When La4 O4 S2 Se1 (Amm2) is calculated with DFT (r2SCAN), the maximum polar LO phonon wavenumber is 515 cm⁻¹. We ran DFT (r2SCAN) on Ba2 O2 Se1 Te1 Zn2 (P3m1) and found that its maximum polar LO phonon wavenumber is 586 cm⁻¹. When Ba4InSbO8 (Cmmm) is calculated with DFT (r2SCAN), the maximum polar LO phonon wavenumber is 678 cm⁻¹. When Rh1 Sn1 Te1 (P2_1/c) is calculated with DFT (r2SCAN), the maximum polar LO phonon wavenumber is 236 cm⁻¹. We ran DFT (r2SCAN) on Ge2 N6 Sr5 (C2/c) and found that its maximum polar LO phonon wavenumber is 757 cm⁻¹. When AgZn2F5 (Cmcm) is calculated with DFT (r2SCAN), the maximum polar LO phonon wavenumber is 487 cm⁻¹. We ran DFT (r2SCAN) on O3 Sr2 Zn1 (Pnma) and found that its maximum polar LO phonon wavenumber is 550 cm⁻¹. When Mn1 Se3 Zn2 (Cc) is calculated with r2SCAN and PBEsol+U, the maximum polar LO phonon wavenumber is 249 cm⁻¹.